Computed values

We ran PET-OMAD-S (machine-learned potential) on BeAg2I4 (I-42m) and found that its bulk modulus is 16 GPa. When BAl3P3As (Pmm2) is calculated with GFN1-xTB (tight binding), the bulk modulus is 84 GPa. When Nb2VCN2 (Cm) is calculated with GGA-PBEsol, the bulk modulus is 320 GPa. We ran PET-OMAD-S (machine-learned potential) on ScHf2Ir3 (P4/mmm) and found that its bulk modulus is 180 GPa. When Ta3NbN4O4 (Cm) is calculated with GGA-PBEsol, the bulk modulus is 233 GPa. We ran Hartree-Fock on ordered Cs₀.₅K₁.₅AgSb (Pm) and found that its bulk modulus is 13 GPa. When Zr₅C₂N₃ (P6̄m2) is calculated with PET-OMat-S (machine-learned potential), the bulk modulus is 200 GPa. When Cu₂AsTe (P6̄m2) is calculated with MACE-MPA-0 (machine-learned potential), the bulk modulus is 83 GPa. We ran PET-OMat-S (machine-learned potential) on WVSi4 (P4/nmm) and found that its bulk modulus is 189 GPa. When Ga₂Al₂P₃N (R3m) is calculated with GGA-PBEsol, the bulk modulus is 98 GPa. When YHf2Rh3 (P4/mmm) is calculated with PET-OMat-S (machine-learned potential), the bulk modulus is 138 GPa. When the tantalum niobium carbide TaNb₂C₃ (P6̄2c) is calculated with GGA-PBEsol, the bulk modulus is 269 GPa. We ran BEEF-vdW on the Ca-La-Ga compound CaLa₂Ga₃ (P4/mmm) and found that its bulk modulus is 44 GPa. When Zr₃S₂Se₄ (P3m1) is calculated with MACE-MPA-0+D3(BJ) (machine-learned potential), the bulk modulus is 35 GPa. We ran HSE12 on MgCdHgZnTe4 (Pm) and found that its bulk modulus is 42 GPa. When the W-Mo-Ir-Pt compound WMoIrPt (Pmmm) is calculated with SevenNet-l3i5 (machine-learned potential), the bulk modulus is 308 GPa. We ran GGA-PBEsol on V₄C₂AsSe (P6̄m2) and found that its bulk modulus is 210 GPa. When KBaSb (F-43m) is calculated with GGA-PBEsol, the bulk modulus is 21 GPa. When In₃B₂As₅ (Imm2) is calculated with PET-OMat-S+D3(BJ) (machine-learned potential), the bulk modulus is 74 GPa. We ran GGA-PBEsol on ordered Mg₀.₅Zn₀.₅La₂N₂ (Cmmm) and found that its bulk modulus is 101 GPa. We ran MACE-MPA-0+D3(BJ) (machine-learned potential) on the yttrium gallium selenide YGaSe₃ (R3m) and found that its bulk modulus is 34 GPa. When the potassium tin phosphide KSnP (R3m) is calculated with MACE-MPA-0 (machine-learned potential), the bulk modulus is 30 GPa. When NiAu2Zn (Fm-3m) is calculated with HSE, the bulk modulus is 150 GPa. When the potassium thallium silicide KTlSi (P6̄m2) is calculated with GGA-PBEsol, the bulk modulus is 26 GPa.